First-principles data

According to r²SCAN, CaMgS2 (Pmmn) has a v_t (polycrystal) of 2.709 km s⁻¹ and a Debye characteristic temperature from elastic data of 326.5 K.

At the PBEsol+D3(BJ) level, zinc-blende beryllium sulfide (-2% biaxial strain in the (001) plane) shows a calculated minimum vertical band gap of 5.419 eV.

At the MACE-MPA-0 (machine-learned potential) level, FeNi4PdSb (P4/mmm) shows a K_0 of 146 GPa.

At the vdW-DF-C09 level, AsSe (arsenic monoselenide) (C2/c) (at 4.5 GPa) shows an enthalpy relative to the Cmc21 phase of -72.41 meV per atom.

At the GGA-PBEsol level, FeZnPb2O6 (R3) (-1.5% uniaxial strain along [0001]) shows a mean atomic volume of 12.3 Å³/atom.

According to RPA@r2SCAN, W4Al3 (I4/mmm) has a formation energy per atom of -0.05 eV atom⁻¹.

According to rev-vdW-DF2, Nb2Pt2Se5Te3 (Pm) has a mean bond length between the Nb site and its 8 nearest neighbours of 2.776 Å.

According to vdW-DF2, VTe2 (vanadium ditelluride) (P-6m2) (no spin) (remark: doubtful: it includes the strain energy of another functional's geometry) has a relative energy vs. FM start of 235.4 meV per V atom.

At the r²SCAN level, V2MoSi2 (P4/mbm) (on the lattice of Ta2MoSi2) shows a K_0 of 121 GPa.

According to GGA-PBEsol, Sb2Se (C2/m) has an avg. 1NN shell distance (Sb site) of 3.464 Å.

According to PET-OMat-S (machine-learned potential), Li4Cu3 (I4/mmm) (remark: without LO-TO splitting) has a highest-frequency Γ mode without LO–TO splitting of 370 1/cm.

At the evGW0@r2SCAN level, orthorhombic AgCNS (Pnnm) (+2% uniaxial strain along [001]) shows a calculated minimum vertical band gap of 4.004 eV.

At the HSE level, B6NP4As (P3m1) (at 10 GPa) shows a calculated bandgap of 1.08 eV.

At the SevenNet-0 (machine-learned potential) level, InAl7As7P (Cm) (+3% biaxial strain in the (100) plane) shows an elastic strain energy of 16.68 meV per atom and a mean biaxial stress (tension positive) of 3.567 GPa.

At the GGA-PBEsol level, Cd2HfZrN4 (P2/m) shows a calculated bandgap of 1.73 eV.

According to r²SCAN, AgZn5 (I4/mcm) has a N(E) within ~0.4 eV of E_F of 0.259 states/eV per atom.